Calculated properties

Crystal, Case, Method, Result
aqueous [La(C4H4O6)(H2O)7]⁺, "capped square antiprismatic, singlet, ligand bound by 2 carboxyl O, protonated at alcohol O ×2; ligand, in any protonation state: L-tartrate", ωB97M-V/SMD//B3LYP-D4 with no outer waters, intrinsic atomic orbital charge on La 1.67 e; intrinsic atomic orbital charge on the L-tartrate ligand -1.44 e; mean intrinsic atomic orbital charge per water ligand 0.11 e; intrinsic atomic orbital charge on the most positive H 0.425 e
aqueous [La(HO2)2(H2O)5]⁺, "distorted tricapped trigonal prismatic, singlet, ligand bound by 2 O and 2 OH, protonated at coordinated O ×2; ligand, in any protonation state: peroxide", ωB97M-V/SMD//B3LYP-D4 with no outer waters, intrinsic atomic orbital charge on La 1.67 e; mean intrinsic atomic orbital charge per HO2 ligand -0.63 e; mean intrinsic atomic orbital charge per water ligand 0.12 e; intrinsic atomic orbital charge on the most positive H 0.426 e
[LaF3(OH)(H2O)3]⁻(aq), "distorted capped trigonal prismatic, singlet", ωB97M-V/SMD//B3LYP-D4 with no outer waters, intrinsic atomic orbital charge on La 1.72 e; mean intrinsic atomic orbital charge per F ligand -0.70 e; mean intrinsic atomic orbital charge per water ligand -0.01 e; intrinsic atomic orbital charge on the hydroxide ligand -0.60 e; intrinsic atomic orbital charge on the most positive H 0.410 e